Simulation summary

crystal; system; method; remark; core-level As 3d5/2 binding energy (from the vacuum level of the adsorbate-free surface, calibrated to one measured line) [eV]
bare GaAs(110); "surface As atom (bonded to 3 Ga, and to Al of the adsorbate; 0.2 Å below the adsorbate-free surface's top heavy atom) beside intact adsorbed AlMe2(OiPr), coverage 0.74 per nm²"; PBEsol ΔSCF on r2SCAN+rVV10 geometries; "its lab check passed, but had no case like this; its calibration, in a metal, may not carry over"; 45.87